Simulation summary

| Crystal | Space group | Case | Functional | Remark | Result |
|---|---|---|---|---|---|
| orthorhombic Nb₆PdTa₅ | Immm, orthorhombic | - | r2SCAN+D3(BJ) | - | DOS within ~0.4 eV of EF 0.961 states/eV per atom |
| TaW3SSe7 | Cm | neutral Se vacancy (site 6 of 7), 24-atom cell | r²SCAN | doubtful: the cells may differ in a second way, such as a distortion that only some of them made, so their differences needn't come from the stated change | DOS within ~0.4 eV of EF 0.248 states/eV per atom |
| cubic CoGaRhZn | F4̄3m, cubic | neutral Ga monovacancy (VGa), supercell size: 32 atoms | HSE | doubtful | DOS within ~0.4 eV of EF 0.364 states/eV per atom |
| monoclinic Ag₂Al₇Y₃ | C2/m, monoclinic | substitutional Sn impurity at the Al site (SnAl) (6-fold site), 1 out of 21 | MS1 | - | DOS within ~0.4 eV of EF 0.319 states/eV per atom |
| CaPd2Au4 | I4/mmm | - | r²SCAN | - | DOS within ~0.4 eV of EF 0.337 states/eV per atom |
| rhombohedral S₈TaZr₃ | R3̄m, rhombohedral | neutral C interstitial (Cᵢ), supercell size: 24 atoms | HSE06+D3(BJ) | - | DOS within ~0.4 eV of EF 0.209 states/eV per atom |
| orthorhombic Al₃Ca₂MgZn₄ | C222, orthorhombic | substitutional Ni impurity at the Al site (NiAl) (5-fold site), 1 out of 9 | DFT-LDA | - | DOS within ~0.4 eV of EF 0.486 states/eV per atom |
| TiCo4Au | F-43m | V substituting for Ti, 1 in 4 | GGA-PBEsol | doubtful | DOS within ~0.4 eV of EF 1.248 states/eV per atom; spin polarization near the Fermi level -60.63 %; largest local magnetic moment (spin contribution) 1.436 Bohr magnetons |
| triclinic As₂Ta₉Te₁₆ | P1, triclinic | pair in the far arrangement | r2SCAN+D3(BJ) | - | DOS within ~0.4 eV of EF 0.397 states/eV per atom |
| Co2ZrSi2 | I4/mmm | Mg substituting for Co, 1 in 10 | GGA-PBEsol | - | DOS within ~0.4 eV of EF 0.585 states/eV per atom |
| trigonal AgCuSr₆ | P3̄1c, trigonal | substitutional Cd impurity at the Ag site (CdAg), 1 out of 4 | r2SCAN+SOC | - | DOS within ~0.4 eV of EF 0.925 states/eV per atom |
| rhombohedral Mo₄Nb₃ | R3̄, rhombohedral | substitutional Ta impurity at the Nb site (TaNb), doped with 8.33% tantalum | r²SCAN | - | DOS within ~0.4 eV of EF 0.597 states/eV per atom |
| tetragonal Ba₄In₂Zn | I4/mmm, tetragonal | substitutional Al impurity at the In site (AlIn), 1 out of 8 | r2SCAN+SOC | - | DOS within ~0.4 eV of EF 0.886 states/eV per atom |
| Zr2Ru3PdSi3 | Amm2 | - | GGA-PBEsol | - | DOS within ~0.4 eV of EF 0.587 states/eV per atom |
| Co2PtNi | P4/mmm | neutral Co-on-Pt antisite, 32-atom cell | GGA-PBEsol | - | DOS within ~0.4 eV of EF 1.139 states/eV per atom; spin polarization near the Fermi level -60.65 %; net spin magnetisation per cell 38.23 Bohr magnetons; largest local magnetic moment (spin contribution) 1.803 Bohr magnetons |
| Sc10Ge4N3 | I4/mmm | neutral N vacancy (site 2 of 2), 34-atom cell | HSEsol | - | DOS within ~0.4 eV of EF 0.540 states/eV per atom |
| rhombohedral AgAlLa₄Zn₂ | R3̄m, rhombohedral | - | r2SCAN+D3(BJ)-ATM+SOC | - | DOS within ~0.4 eV of EF 0.893 states/eV per atom |
| orthorhombic Cu2GeSe3 | Imm2 | Si substituting for Ge, 1 in 5 | vdW-DF-cx | - | DOS within ~0.4 eV of EF 0.197 states/eV per atom |
| Co3IrGa4 | Pmmm | - | optB86b-vdW | - | DOS within ~0.4 eV of EF 0.529 states/eV per atom; spin polarization near the Fermi level 10.30 %; largest local magnetic moment (spin contribution) 0.280 Bohr magnetons |
| rhombohedral Al₂C₃Nb₂Ti₃ | R3̄m, rhombohedral | neutral N interstitial (Nᵢ), supercell size: 40 atoms | rMS-RPBEl | - | DOS within ~0.4 eV of EF 0.384 states/eV per atom |
| enargite-type Cu₃S₄Sb | - | substitutional In impurity at the Cu site (InCu) (site 2 of 2), 1 out of 12 | SOGGA | doubtful: the average over energy may be far from the value at the Fermi level itself, and can even change the other way | DOS within ~0.4 eV of EF 0.332 states/eV per atom |
| tetragonal SSb₅Sr₈ | I4̄, tetragonal | - | BEEF-vdW | - | DOS within ~0.4 eV of EF 0.551 states/eV per atom |
| monoclinic Ag₅Al₇Sr | Cm, monoclinic | neutral Ag monovacancy (VAg) (12-fold site), supercell size: 26 atoms | GGA-PBEsol | - | DOS within ~0.4 eV of EF 0.273 states/eV per atom |
| hexagonal Co₃Si | P6₃/mmc, hexagonal | substitutional Mo impurity at the Co site (MoCo), 1 out of 18 | MS-B86bl | - | DOS within ~0.4 eV of EF 0.925 states/eV per atom |